First-principles data

[r2SCAN] AcN3Np (R-3c): electron effective mass = 0.89 mₑ
[r2SCAN+rVV10] C9H22ClNO6 (P-1): electron effective mass = 1.90 mₑ
[r2SCAN] InO6TeY (P-31c): electron effective mass = 0.43 mₑ
[r2SCAN+rVV10] Fr2S8U3 (C2/m): electron effective mass = 2.30 mₑ
[r2SCAN+rVV10] Cl6CsInPb (P312): electron effective mass = 1.30 mₑ
[r2SCAN] AlLiPdZr (F-43m): electron effective mass = 1.00 mₑ
[r2SCAN+rVV10] AcLiPbS3 (P2_1/m): electron effective mass = 0.90 mₑ
[r2SCAN] Na4O(CO3) (P1): electron effective mass = 0.57 mₑ